At the transition-state theory on optB88-vdW//r2SCAN+rVV10 level, MoCl5 adsorbed on a full inhibitor layer of aniline (bound by aniline → C6H6N* + ½ H2; 2.0 per nm²) on clean W(110) surface (1.48 nm² cell) (remark: not checked against measurements; with estimated vibrations) shows an E_a(molecular desorption, 400 °C) in the Arrhenius rate law of 3.45 eV, a base-10 logarithm of the rate constant for desorption of the intact molecule in s⁻¹ at 250 °C of -14.6, a base-10 logarithm of the rate constant for desorption of the intact molecule in s⁻¹ at 400 °C of -7.2 and a base-10 logarithm of the rate constant for desorption of the intact molecule in s⁻¹ at 550 °C of -2.5.
According to transition-state theory on r2SCAN+rVV10, bis(ethylcyclopentadienyl)ruthenium adsorbed on a-Al2O3 with a surface OH coverage of 7.2 per nm² (1.11 nm² cell) (remark: not checked against measurements; includes a surface proton's move; one patch of a glass that a learned potential made; the slab has a lower form) has an E_a(molecular desorption, 250 °C) in the Arrhenius rate law of 1.03 eV, a log10 of the pre-exponential factor for molecular desorption in s⁻¹ at 250 °C of 17.8, a base-10 logarithm of the rate constant for desorption of the intact molecule in s⁻¹ at 150 °C of 5.5, a base-10 logarithm of the rate constant for desorption of the intact molecule in s⁻¹ at 250 °C of 7.8, a base-10 logarithm of the rate constant for desorption of the intact molecule in s⁻¹ at 350 °C of 9.4 and a base-10 logarithm of the rate constant for desorption of the intact molecule in s⁻¹ at 450 °C of 10.5.
According to transition-state theory on rev-vdW-DF2//r2SCAN+rVV10, HfCl4 adsorbed on a full inhibitor layer of butanal (bound by butanal → C4H7O* + H*; 3.8 per nm²), less one molecule per cell, on clean C54-TiSi2(001) (1.57 nm² cell) (remark: not checked against measurements; the inhibitors move aside, over an unknown barrier; the slab has a lower form; with estimated vibrations) has an E_a(molecular desorption, 250 °C) in the Arrhenius rate law of 1.50 eV, a base-10 logarithm of the rate constant for desorption of the intact molecule in s⁻¹ at 150 °C of -0.3, a base-10 logarithm of the rate constant for desorption of the intact molecule in s⁻¹ at 250 °C of 3.2 and a base-10 logarithm of the rate constant for desorption of the intact molecule in s⁻¹ at 350 °C of 5.5.
At the transition-state theory on r2SCAN+rVV10 level, bis(ethylbenzene)molybdenum adsorbed on a full inhibitor layer of trimethoxy(propyl)silane (bound by Si(nPr)(OMe)3 → SiC5H13O2* + CH2O* + ½ H2; 2.0 per nm²), less one molecule per cell, on bare Mo(110) (1.54 nm² cell) (remark: not checked against measurements; with estimated vibrations) shows an E_a(molecular desorption, 250 °C) in the Arrhenius rate law of 1.56 eV, a log10 of the pre-exponential factor for molecular desorption in s⁻¹ at 250 °C of 19.1, a base-10 logarithm of the rate constant for desorption of the intact molecule in s⁻¹ at 150 °C of 0.4, a base-10 logarithm of the rate constant for desorption of the intact molecule in s⁻¹ at 250 °C of 4.0 and a base-10 logarithm of the rate constant for desorption of the intact molecule in s⁻¹ at 350 °C of 6.4.